## ScZnAlO4 (space group R3m), -0.75% biaxial strain in the (0001) plane
rigid-ion Morse (force field) results
strain energy Es: 1.151 meV/atom
mean in-plane stress σ∥ (positive = tensile): -2.346 GPa